Calculated properties

## bare Cu(111) surface, reaction Hf(NMe2)4 → Hf(NMe2)3* + NMe2* (Hf(NMe2)4 = tetrakis(dimethylamido)hafnium) at a full inhibitor layer of butyltrihydroxysilane (bound by Si(nBu)(OH)3 → SiC4H11O3* + ½ H2; 5.4 per nm²), surface cell area 1.48 nm², p = 10 Pa
transition-state theory on optB88-vdW//r2SCAN+rVV10 results
remark: not checked against measurements; a surface atom is drawn up, over an unknown barrier; from a constrained structure, not a true saddle; its electronic state is in doubt; the final products' energy is unknown; the reference layer relaxed to a lower form; with estimated vibrations
log10 of the net rate per site in s⁻¹ at 150 °C, for this reaction in the absence of competing ones: -40.1
log10 of the net rate per site in s⁻¹ at 250 °C, for this reaction in the absence of competing ones: -33.5
log10 of the net rate per site in s⁻¹ at 350 °C, for this reaction in the absence of competing ones: -29.0